Calculated properties

Calculations on vacancy-mediated Si diffusion in cubic molybdenum (Mo) in Im-3m (on Mo's site, paired with a vacancy of Mo) with RPBE on r²SCAN geometries (remark: the same calculation in r2SCAN missed its lab check on differences between solutes) yield an activation energy of diffusion with equilibrium vacancies of 3.86 eV and an activation energy of diffusion at a fixed vacancy concentration of 1.07 eV.

Calculations on an In atom (bonded to 5 O at 2.06 to 2.22 Å) in InGaZnO4 in a low-density amorphous state at 4.75 g/cm³ (defect-free, quenched sample 5) with r2SCAN (remark: such values missed their lab check, which had only other elements; a learned potential made the glass) yield a quadrupole coupling C_Q of ¹¹⁵In of -176 MHz and a field-gradient asymmetry η of 0.69.

Calculations on a C atom (in C2H5Zn; bonded to 3 H and C) of the adsorbed product of the step ZnEt2 → ZnEt* + Et* on Ru(0001)-p(2×2)-O (θ = 1/4, hcp sites) (coverage 0.99 per nm²) with RPBE ΔSCF on r²SCAN+rVV10 geometries (remark: its lab check passed, but had no case like this; the product may have lower forms; the hole is probably overscreened in this small cell) yield a core-level C 1s binding energy (from the Fermi level, calibrated to one measured line) of 284.37 eV.

With r²SCAN ΔSCF on r²SCAN+rVV10 geometries, we obtain for an O atom (in C3H9O3Si; bonded to 2 O) of the adsorbed product of the step O-SiMe3* + O3 → O-SiMe2(OOOMe)* (earlier: SiMe3(NMe2) binds at O-H and loses NMe2 as HNMe2) on α-cristobalite SiO2 (101) with silanol number αOH = 4.9 nm⁻² (single silanols) (coverage 0.61 per nm²) (remark: its lab check passed, but had no case like this; the product may have lower forms; less sure, as electrons probably drifted into a level that the hole pulls down) a core-level O 1s binding energy (from the vacuum level of the adsorbate-free surface, calibrated to one measured line) of 541.00 eV, a core-level O 1s binding-energy shift (relative to the substrate's own line) of 3.02 eV and a final-state (screening) part of the O 1s shift (relative to the substrate's own line) of -0.58 eV.